{"formula": "Rb2B3C22", "sg": "P-62m", "xc": "r²SCAN", "mass density [g/cm³]": 1.94, "ΔE vs. competing phases [meV per atom]": 22, "cohesive energy [eV per atom]": 7.02}
{"formula": "triclinic As6Li18O25", "sg": "P1", "xc": "r²SCAN+rVV10", "mass density [g/cm³]": 3.22, "ΔE vs. competing phases [meV per atom]": 43, "cohesive energy [eV per atom]": 4.46}
{"formula": "monoclinic Ge6Pt4Y3", "sg": "P2_1/m", "xc": "r²SCAN", "mass density [g/cm³]": 9.96, "ΔE vs. competing phases [meV per atom]": 0, "cohesive energy [eV per atom]": 5.43, "Fermi-level density of states [per eV per atom]": 0.34}
{"formula": "tetragonal CaHfN2", "sg": "P4/nmm", "xc": "r²SCAN", "mass density [g/cm³]": 6.51, "cohesive energy [eV per atom]": 6.14}
{"formula": "Cd2BeO3", "sg": "Cmcm", "xc": "r²SCAN", "mass density [g/cm³]": 6.25, "ΔE vs. competing phases [meV per atom]": 186, "cohesive energy [eV per atom]": 4.05}
{"formula": "orthorhombic Ac3AsNSb", "sg": "Pnma", "xc": "r²SCAN+rVV10", "mass density [g/cm³]": 7.75, "ΔE vs. competing phases [meV per atom]": 43, "cohesive energy [eV per atom]": 5.24}
{"formula": "tetragonal Cu2Pd2Y5", "sg": "I4/mmm", "xc": "r²SCAN", "mass density [g/cm³]": 6.45, "ΔE vs. competing phases [meV per atom]": 49, "cohesive energy [eV per atom]": 4.55, "Fermi-level density of states [per eV per atom]": 0.61}
{"formula": "hexagonal GaMo2N", "sg": "P-6m2", "xc": "r²SCAN", "mass density [g/cm³]": 9.07, "cohesive energy [eV per atom]": 5.01, "Fermi-level density of states [per eV per atom]": 0.496}
{"formula": "La4Si2PO8Cl", "sg": "P21", "xc": "r²SCAN+rVV10", "mass density [g/cm³]": 4.63, "ΔE vs. competing phases [meV per atom]": 206, "cohesive energy [eV per atom]": 6.52}
{"formula": "monoclinic O2Te", "sg": "P2", "experiment": "O2Te (P41212): density 5.89 g/cm³ (288 to 298 K)", "xc": "GGA-PBEsol", "mass density [g/cm³]": 5.50, "ΔE vs. competing phases [meV per atom]": 29}
{"formula": "ScZr7C8", "sg": "Fm-3m", "xc": "r²SCAN", "mass density [g/cm³]": 6.21, "ΔE vs. competing phases [meV per atom]": 19, "cohesive energy [eV per atom]": 7.48, "Fermi-level density of states [per eV per atom]": 0.20}
{"formula": "triclinic F2Mg3N2O2Se6Y6", "sg": "P-1", "xc": "r²SCAN+rVV10", "mass density [g/cm³]": 5.06, "ΔE vs. competing phases [meV per atom]": 7, "cohesive energy [eV per atom]": 5.65}